- Li1 Sb1 Yb1 (space group Pnma), (001) surface: r2SCAN+rVV10 specific surface energy 1.11 J/m²
- Al1 Co1 Fe2 (space group Immm), (010) surface: r2SCAN specific surface energy 2.32 J/m²
- K2HgSnSe4 (space group I-42m), (110) surface: r2SCAN specific surface energy 0.23 J/m²
- ZnHfN2 (space group Pna21), (110) surface: r2SCAN specific surface energy 1.68 J/m²
- LaZn5 (space group P6/mmm), (30-31) surface: r2SCAN specific surface energy 1.17 J/m²
- B1 P1 Si2 (space group I4̄2d), (112) surface: r2SCAN specific surface energy 1.66 J/m²
- Cs4 Ir1 O5 (space group I4), (100) surface: r2SCAN specific surface energy 0.33 J/m²
- In1 S4 Sc2 (space group Fd3̄m), (100) surface: r2SCAN specific surface energy 0.41 J/m²
- Be2GeSiP4 (space group I-4), (102) surface: r2SCAN specific surface energy 1.22 J/m²
- Bi1 Ge1 Te3 (space group R3̄), (0001) surface: r2SCAN+D4 specific surface energy 0.12 J/m²
- Pr1 Rb1 Te4 (space group P4/nbm), (111) surface: r2SCAN+rVV10 specific surface energy 0.47 J/m²
- Ca2 O6 Ru1 Tb1 (space group P2₁/c), (101̄) surface: r2SCAN specific surface energy 1.33 J/m²